{"compound": "β-Si3N4(0001) with 6.0 NH2 and 6.0 NH per nm²", "system": "N atom (in C4H13N2Si; bonded to H, C and Si; donating an H bond to N) of the adsorbed product of the step N-SiH2(NHtBu)* + NH2 → N-SiH(NH2)(NHtBu)* + H (earlier: SiH2(NHtBu)2 binds at N-H and loses NHtBu as tBuNH2), coverage 0.67 per nm²", "method": "r2SCAN+rVV10", "remark": "the product may have lower forms", "bond length N-H [Å]": 1.02, "bond length N-C [Å]": 1.47, "bond length N-Si [Å]": 1.72, "hydrogen-bond length from H to its acceptor (donated to N) [Å]": 2.19, "height above the adsorbate-free surface's top heavy atom [Å]": 1.9}